Within r2SCAN+rVV10//rev-vdW-DF2, SiH₃CH₃ on the Si-terminated (10-12) surface of TaSi₂ precovered with 6.5 I/nm² (1.53 nm² surface supercell) (remark: a rough estimate, and no saddle; the path's top lies elsewhere) is found to have an energy to press the molecule through the layer, relative to the gas of 1.20 eV. IrF6 adsorbed on Ir(211) precovered with 11.0 F per nm² (1.09 nm² cell) was studied in optB88-vdW//rev-vdW-DF2 (remark: a rough estimate, and no saddle; the path's top lies elsewhere), where its energy to press the molecule through the layer, relative to the gas equals -0.05 eV.